Compound  Case  Functional  Remark  Result
Si(100)-(2×1) surface with every surface dimer terminated by one H per atom  etch step (*Si)2(*SiH)SiH + HF(g) + H2O(g) → (*Si)2SiHF + *SiH2 + H2O(g) (HF breaking the Si-Si dimer bond, with H2O as the proton's relay), 1.18 nm² cell  ωB97M-V//r2SCAN+rVV10  r2SCAN+rVV10 missed its lab check on barriers  activation energy from the adsorbed state 1.36 eV; apparent activation barrier relative to the separated reactants 0.70 eV; activation energy of the reverse reaction, measured from the adsorbed products 2.25 eV
Si(001)-(2×1):H  reaction GeH4(g) + H* → GeH3* + H2(g) (exchange with a surface group; the molecule's Ge atom gives one of its own H atoms to the leaving group, and takes the surface's) at a surface Ge atom next to Si, 2.36 nm² cell  ωB97M-V//r2SCAN+rVV10 with a CCSD(T) cluster correction  not checked against measurements  activation energy from the adsorbed state 2.24 eV; relative energy of the transition state (zero = separated reactants) 1.97 eV; reverse reaction barrier relative to the adsorbed product state 2.44 eV; overall barrier height, largest energy difference between any state and a later, higher one, counting desorption 2.24 eV
a-SiO2 (4.1 OH/nm²)  reaction O-H* + AsH3 → O-AsH2* + H2, 1.45 nm² cell  rev-vdW-DF2//r2SCAN+rVV10  r2SCAN+rVV10 missed its lab check on barriers; one patch of a glass that a learned potential made; the slab has a lower form  activation barrier from the adsorbed state 2.47 eV; ΔETS (vs. separated reactants) 2.07 eV
amorphous Si3N4 with 4.3 NH2 and 4.3 NH per nm²  reaction N-H* + hexyne → N-(hexyne·H)* (hexyne = 3-hexyne), 1.16 nm² cell  optB88-vdW//r2SCAN+rVV10  r2SCAN+rVV10 missed its lab check on barriers; its edge-sharing tetrahedra may be unusually reactive; one patch of a glass that a learned potential made; the slab has a lower form  activation barrier from the adsorbed state 1.88 eV; ΔETS (vs. separated reactants) 0.99 eV
Cu2O(100) slab with 5.6 bridge-bonded OH per nm² (native Cu oxide model)  reaction O-H* + CoCp2 → O-Co(C5H5)* + CpH (CoCp2 = bis(cyclopentadienyl)cobalt), 1.43 nm² cell  optB88-vdW//r2SCAN+rVV10  r2SCAN+rVV10 missed its lab check on barriers; a spin crossing wasn't calculated  activation barrier from the adsorbed state 1.26 eV; ΔETS (vs. separated reactants) 0.46 eV